Calculated properties

Within MACE-MPA-0 (machine-learned potential), Li2ClBr (space group P4/mmm) is found to have a volume of 19.2 Å³ per atom.